Crystal & System & Functional & Remark & Initial-state Zn 1s binding-energy shift (relative to its element's mean in the defect-free film) [eV] & Initial-state Zn 1s binding-energy shift (relative to the same atom without the defect) [eV] \\
\hline
amorphous Ga-Zn oxide (Ga:Zn = 1:5) & Zn atom (bonded to 4 O; 3.22 Å from the defect) at an O vacancy (charge 0; the missing O was bonded to 1 Ga and 2 Zn; nearest metals Zn at 1.6 Å, Zn at 1.6 Å, Ga at 2.4 Å, Zn at 2.7 Å and Zn at 2.8 Å) & r2SCAN & not checked against measurements; a learned potential made the glass; with the core hole its sign may differ & -0.14 & 0.00 \\
amorphous In-Zn-O with In:Zn = 1:2 & Zn atom (bonded to 5 O; 2.95 Å from the defect) at interstitial H (charge -1; as H on metal; nearest metals Zn at 1.7 Å, Zn at 1.7 Å, Zn at 2.6 Å, Zn at 2.7 Å and Zn at 2.9 Å) & r2SCAN & not checked against measurements; a learned potential made the glass; usually not the lowest form at this charge; includes a lasting rearrangement of the glass; without the cell's charged background, about 0.2 eV higher per unit of positive charge; with the core hole its sign may differ & -0.31 & -0.13 \\
amorphous In-Ga-Zn oxide (In:Ga:Zn = 1:3:6) & Zn atom (bonded to 3 O and 1 H; to 4 O without the defect; 1.77 Å from the defect) at an O vacancy holding one H (charge +1; as H on metal; the missing O was bonded to 1 Ga and 3 Zn; nearest metals Ga at 1.7 Å, Zn at 2.0 Å, Zn at 2.1 Å, Zn at 2.6 Å and Zn at 3.4 Å) & r2SCAN & not checked against measurements; a learned potential made the glass; without the cell's charged background, about 0.2 eV higher per unit of positive charge; with the core hole its sign may differ & 0.85 & 0.82 \\
amorphous Ga-Zn-O with Ga:Zn = 2:1 & Zn atom (bonded to 3 O; to 4 O without the defect; 2.14 Å from the defect) at an O vacancy with two H 3.4 and 5.8 Å away (charge +2; as one H on metal and a hydroxyl; the missing O was bonded to 2 Ga and 1 Zn; the metals nearest to the vacant site are Ga at 1.7 Å, Ga at 2.0 Å, Zn at 2.2 Å, Ga at 3.3 Å and Zn at 3.4 Å) & r2SCAN & not checked against measurements; a learned potential made the glass; includes a lasting rearrangement of the glass; without the cell's charged background, about 0.2 eV higher per unit of positive charge; with the core hole its sign may differ & 1.04 & 0.79 \\
a-InGaZnO (In:Ga:Zn = 1:2:1) & Zn atom (neighbours O at 1.82, 1.88 and 1.94 Å; nearest metal Ga at 2.72 Å; 3.38 Å from the defect) at an O vacancy (charge +2; the missing O was bonded to 1 In, 1 Ga and 2 Zn; nearest metals Ga at 2.5 Å, In at 2.6 Å, Zn at 2.6 Å, Zn at 3.4 Å and Ga at 3.5 Å) & r2SCAN & not checked against measurements; a learned potential made the glass; without the cell's charged background, about 0.2 eV higher per unit of positive charge; with the core hole its sign may differ & 1.24 & 1.21 \\
amorphous In-Ga-Zn oxide (In:Ga:Zn = 2:3:1) & Zn atom (bonded to 4 O; 3.89 Å from the defect) at interstitial H (charge -1; as a hydroxyl; nearest metals In at 2.6 Å, In at 2.7 Å, In at 2.7 Å, In at 2.8 Å and In at 2.9 Å) & r2SCAN & not checked against measurements; a learned potential made the glass; it may ionize in a larger cell; metals trap two of the electrons, and in HSE06 such forms are almost never as stable as charge +1; includes a lasting rearrangement of the glass; without the cell's charged background, about 0.2 eV higher per unit of positive charge; with the core hole its sign may differ & 0.12 & 0.09 \\
amorphous In-Zn-O with In:Zn = 1:3 & Zn atom (bonded to 3 O and 1 H; to 4 O without the defect; 1.68 Å from the defect) at an O vacancy holding one H (charge -1; as H on metal; the missing O was bonded to 1 In and 3 Zn; nearest metals In at 1.7 Å, Zn at 1.9 Å, Zn at 2.0 Å, Zn at 2.2 Å and Zn at 3.1 Å) & r2SCAN & not checked against measurements; a learned potential made the glass; it may ionize in a larger cell; metals trap two of the electrons, and in HSE06 such forms are almost never as stable as charge +1; without the cell's charged background, about 0.2 eV higher per unit of positive charge; with the core hole its sign may differ & 0.25 & -0.28 \\
amorphous In-Ga-Zn oxide (In:Ga:Zn = 1:4:1) & Zn atom (bonded to 4 O; 3.01 Å from the defect) at an O vacancy holding one H (charge -1; as H on metal; the missing O was bonded to 1 In, 1 Ga and 1 Zn; nearest metals Zn at 2.2 Å, Ga at 2.2 Å, In at 2.5 Å, Ga at 2.8 Å and Zn at 3.1 Å) & r2SCAN & not checked against measurements; a learned potential made the glass; it may ionize in a larger cell; metals trap two of the electrons, and in HSE06 such forms are almost never as stable as charge +1; without the cell's charged background, about 0.2 eV higher per unit of positive charge; with the core hole its sign may differ & 0.15 & 0.13 \\